According to HSE06, a pair made of interstitial F and a vanadium dopant on a Si site in 4H-CSi (P6_3mc, No. 186) (4H polytype, charge -2, spin 1, on the hexagonal site of Si, about Cs symmetry, nucleus: Si with 4 C at 1.81 to 1.91 Å, 3.1 Å from the atom with the most spin, mean of 2 alike) (remark: the isotropic part lacks core polarization) has a Si-29 contact hyperfine constant of -10.1 MHz and a ²⁹Si dipolar hyperfine coupling T (A∥ = a_iso + 2T) of -0.70 MHz.